DFT results

With r2SCAN, we obtain for a Sb atom occupying a Sn lattice site (next to 1 Si and 3 Sn) in rhombohedral ordered Sn0.5Ge0.25Si0.25 [No. 160] (substituted fraction x = 1/14) a D(E) averaged from about 0.4 eV below to about 0.4 eV above E_F of 0.172 states/eV per atom.
With PET-MAD-S 1.6 (machine-learned potential), we obtain for a (100) slab of orthorhombic SnSi2C3 [No. 44] (4.9 Å thick film) a surface energy per unit area of 2.5 J m-2.
With PBE, we obtain for a (110) slab of Heusler AlFe2Cr (5.9 Å thick film) (remark: doubtful: it includes the strain energy of another functional's geometry) a surface energy per unit area of 2.4 J m-2.
Calculations on the (11-20) surface of GaAlSb2 [P3m1] (8.8 Å film) with PBEsol (remark: doubtful: it includes the strain energy of another functional's geometry) yield a surface energy per unit area of 0.5 J m-2.
Calculations on a neutral vacant N site (site 2 of 8) in triclinic ordered ZnSi0.75Ge0.25N2 [No. 1] (supercell of 32 atoms) with r2SCAN yield a net μ_spin per cell of 0.998 Bohr magnetons and a maximum local spin moment of 0.154 Bohr magnetons.
Calculations on a neutral Li vacancy (site 1 of 2) in 9R Li [R-3m] (48-atom cell, from the pure elements) with PBEsol yield a formation energy of 0.6 eV.
With r2SCAN, we obtain for orthorhombic ordered Ge0.5Si0.5O2 [No. 65] a formation enthalpy of -2.4 eV/atom.
With PBE+D3(BJ), we obtain for 1T-platinum(IV) selenide [No. 164] (+1.6% biaxial strain in the (0001) plane) a D(E) averaged from about 0.4 eV below to about 0.4 eV above E_F of 0.267 states/eV per atom.